Simulation summary

[GGA-PBEsol] MoVN2 [P-6m2], (11-20) surface plane, 4.2 Å film: average DOS within approximately ±0.2 eV of the Fermi level = 0.779 states/eV per atom